First-principles data

DFT-r2SCAN predicts that GaAlBe2Si2P6 [P1, no. 1] (remark: doubtful) has an average electron effective mass of 0.34 mₑ.
r2SCAN+rVV10 predicts that PtFeHf2Sb2 [I-42d, no. 122] ((001) plane strained biaxially by -1.2%) (remark: doubtful) has an average electron effective mass of 1.86 mₑ.
LAK predicts that Al4CO4 [Cmc2_1, no. 36] ((001) biaxial strain, ε∥ = +2%, ε⊥ = 0) has an average electron effective mass of 0.39 mₑ.
DFT-r2SCAN gives zinc-blende BeS [F-43m, no. 216] an average electron effective mass of 0.36 mₑ.
DFT-r2SCAN predicts that TiZn2Ag4GeSe8 [C2, no. 5] has an average electron effective mass of 0.22 mₑ.
DFT-PBEsol gives Ba3HfMn2O9 [P-3m1] (+3% shear strain between [0001] and [11-20]) (remark: doubtful) an average electron effective mass of 0.60 mₑ.
DFT-PBEsol predicts that GaAlCs2S4 [C2, no. 5] has an average electron effective mass of 0.40 mₑ.
r2SCAN+rVV10 predicts that C5Cl3MnO5Sn [P2_1/c, no. 14] has an average electron effective mass of 1.85 mₑ.
DFT-PBEsol gives HfInAlMgO6 [R3, no. 146] an average electron effective mass of 0.39 mₑ.
rVV10 predicts that C4H3N3 [Pc, no. 7] (+1.5% axial strain in the [001] direction) (remark: doubtful) has an average electron effective mass of 3.15 mₑ.
HSE06+D3 gives H6SeSBr2 [R3m, no. 160] ((0001) biaxial strain, ε∥ = +1%, ε⊥ = 0) an average electron effective mass of 0.34 mₑ.
HSE06+D3(BJ) predicts that C12H16NiO2Se8 [P-1, no. 2] (using the C12H16NiO2S8 cell parameters) has an average electron effective mass of 1.87 mₑ.
Experimentally, ZnS (phase not stated) has an electron mass of 0.28 m_e (300 K). TM gives 9R-ZnS [R3m] (remark: doubtful: the cell isn't fully relaxed) an average electron effective mass of 0.19 mₑ.
DFT-PBEsol gives Pt3Ti3Ge2Si [Imm2, no. 44] ((001) plane strained biaxially by -1.6%) (remark: doubtful) an average electron effective mass of 0.48 mₑ.
vdW-DF3-opt1 gives W3Se3S2Te [Cm, no. 8] ([100]–[010] shear strain: +6.75%) an average electron effective mass of 0.61 mₑ.
r2SCAN+D4 predicts that C6FI2N3O6 [C2, no. 5] (under 1 GPa pressure) (remark: doubtful) has an average electron effective mass of 4.21 mₑ.
DFT-r2SCAN predicts that Zn5SeTe4 [I-4m2] has an average electron effective mass of 0.12 mₑ.
DFT-PBEsol gives Au3CuRb4O8 [Cm, no. 8] (under 2 GPa pressure) an average electron effective mass of 2.12 mₑ.
DFT-PBEsol predicts that AlScBr6 [Fm-3m, no. 225] (using the ScGaBr6 cell parameters) has an average electron effective mass of 0.49 mₑ.
HISS predicts that Ni2Lu2O7 [Fd-3m, no. 227] has an average electron effective mass of 0.80 mₑ.
DFT-r2SCAN gives Ti2La2SiO9 [C2/m, no. 12] (remark: doubtful) an average electron effective mass of 2.34 mₑ.
HISS gives ZrTeClI [R3m] an average electron effective mass of 1.08 mₑ.
DFT-r2SCAN predicts that Sn3Si3N8 [C2, no. 5] (+0.5% axial strain in the [001] direction) has an average electron effective mass of 0.27 mₑ.
TASK predicts that Ba3SiN3 [R-3, no. 148] has an average electron effective mass of 0.46 mₑ.